First-principles data

1. PbMgF4 (Pmn21): DFT-r2SCAN (remark: doubtful: it includes the strain energy of another functional's geometry) enthalpy of formation -3.1 eV atom⁻¹
2. Mg2AgBiO4 (Pmc21): DFT-PBE enthalpy of formation -1.5 eV atom⁻¹
3. VSnHfSe6 (P3m1): MACE-MPA-0 (machine-learned potential) (remark: doubtful: it includes the strain energy of another functional's geometry) enthalpy of formation -0.7 eV atom⁻¹
4. FePt2Ni (P4/mmm): MACE-MPA-0 (machine-learned potential) enthalpy of formation -0.2 eV atom⁻¹
5. RbMn3F10 (Pmma): PBE+U enthalpy of formation -2.8 eV atom⁻¹
6. GaAlN2 (C2): PET-OMat-S (machine-learned potential) enthalpy of formation -0.8 eV atom⁻¹
7. In4ClBr3 (Cmmm): DFT-PBE enthalpy of formation -0.7 eV atom⁻¹
8. PbSi7C8 (P3m1): PET-MAD-S 1.6 (machine-learned potential) enthalpy of formation 0.0 eV atom⁻¹
9. InGa3AlAs5 (Imm2): DFT-PBEsol (remark: doubtful: it includes the strain energy of another functional's geometry) enthalpy of formation -0.3 eV atom⁻¹
10. D019 Mg3Cd: DFT-r2SCAN (remark: doubtful: it includes the strain energy of another functional's geometry) enthalpy of formation -0.1 eV atom⁻¹; vs experiment: formation enthalpy -22 kJ/mol for Mg3Cd (D019)
11. MoReTe4 (P-6m2): PET-OMat-S (machine-learned potential) (remark: doubtful: it includes the strain energy of another functional's geometry) enthalpy of formation 0.0 eV atom⁻¹
12. Mg4PTe2Br (Pmm2): PET-MAD-S 1.6 (machine-learned potential) enthalpy of formation -1.0 eV atom⁻¹
13. W3MoS8 (P-6m2): DFT (LDA) (remark: doubtful: it includes the strain energy of another functional's geometry) enthalpy of formation -1.1 eV atom⁻¹
14. La3SiI5 (P-1): PET-OMAD-S (machine-learned potential) enthalpy of formation -1.3 eV atom⁻¹
15. InSb (P63/mmc): SCAN (remark: doubtful: it includes the strain energy of another functional's geometry) enthalpy of formation 0.0 eV atom⁻¹; vs experiment: InSb (zincblende, F-43m): formation enthalpy -0.158 eV/atom (300 K)
16. ReSeTe (P-6m2): DFT (LDA) (remark: doubtful) enthalpy of formation 0.0 eV atom⁻¹